First-principles data

According to DFT-r2SCAN, Mn4Cu(10-11) (space group No. 166) (4.2 Å thick film) (remark: doubtful) has a density of states within about 0.2 eV of the Fermi level of 1.224 states/eV per atom.

According to DFT (LDA), PtPdSi2 (space group No. 31) has a density of states within about 0.2 eV of the Fermi level of 0.246 states/eV per atom.

At the DFT-PBE level, cubic NbC(001) (13.4 Å thick film) shows a density of states within about 0.2 eV of the Fermi level of 0.343 states/eV per atom.

According to DFT-PBE, δ-TiN has a density of states within about 0.2 eV of the Fermi level of 0.408 states/eV per atom and a mean Fermi velocity of 7.222 10⁵ m/s.

At the DFT-r2SCAN level, NbSiC2 (space group P63mc) shows a density of states within about 0.2 eV of the Fermi level of 0.415 states/eV per atom.

At the DFT-PBEsol level, ZrWN2 (space group No. 187) shows a density of states within about 0.2 eV of the Fermi level of 0.391 states/eV per atom and a mean Fermi velocity of 6.048 10⁵ m/s.

According to DFT-PBE, WGeSi(110) (space group No. 107) (6.9 Å thick film) has a density of states within about 0.2 eV of the Fermi level of 0.659 states/eV per atom.

According to DFT-PBE, a slab model of the (110) surface of CrCo (~9 Å thick ({100} of the parent cubic lattice), outermost Cr replaced by Nb) has a density of states within about 0.2 eV of the Fermi level of 1.312 states/eV per atom and a largest spin moment on one atom of 0.000 μB.